First-principles data

| Compound | Case | Method | Remark | Average length of the stretching bonds [Å] |
|---|---|---|---|---|
| alpha-cristobalite SiO2 (101) surface carrying 4.9 × 10¹⁴ NH2/cm² | band of the N-C stretch of CH3 bonded to N (mixed with the C-C stretch of CH3 bonded to C; the lower in wavenumber of 2 such; one mode per cell) at the reacting site after the step N-H* + Hf(NEtMe)4 → N-Hf(NEtMe)3* + HNEtMe, 1.6 nm² cell | rev-vdW-DF2 | one of several forms of this termination; the product may have lower forms | 1.459 |
| otherwise hydrogen-terminated Si(110) surface | band of the Ge-H stretch of GeH bonded to Ge and two Si (one mode per cell) at the reacting site after the step Si2H6(g) → Si2H5* + H* (at two bonded surface atoms (bare Ge and bare Ge)), 1.3 nm² cell | rev-vdW-DF2 | the product may have lower forms | 1.557 |